DFT results

| Crystal | Space group | System | Functional | Calculated smallest direct gap [eV] |
|---|---|---|---|---|
| MgZnSSe | No. 156 | +0.8% uniaxial strain along [0001] | GLLB-SC | 3.404 |
| NaNbS2 | P63/mmc | -2.25% biaxial strain in the (0001) plane, other dimensions held | GW (G0W0@PBE) | 1.889 |
| S | No. 152 | - | HSE06 hybrid DFT | 3.688 |
| LaYAl2O6 | No. 155 | -2.4% uniaxial strain along [0001] | HSE06 hybrid DFT | 6.211 |
| Hf2TiS6 | C2/m | +2% biaxial strain in the (001) plane, other dimensions held | r2SCAN+D3(BJ) | 0.809 |
| GaAl5Sb6 | No. 6 | +3.38% shear strain between [010] and [100] | HSE06@PBE | 1.364 |
| ZnP2O6 | C2/c | - | HSE06@PBE | 6.671 |
| T2-MgAl2C2 | - | - | HSE06 hybrid DFT | 3.891 |
| ZrSnO4 | No. 65 | - | GW (G0W0@LDA) | 3.915 |
| CsKMgSe2 | No. 115 | at 3 GPa | GW (G0W0@PBE) | 3.310 |
| Sr2ZrTiO6 | Pmm2 | - | HSE06 hybrid DFT | 4.452 |
| P2Se3 | No. 14 | on the lattice of As2Se3 | HSE06@PBE | 2.056 |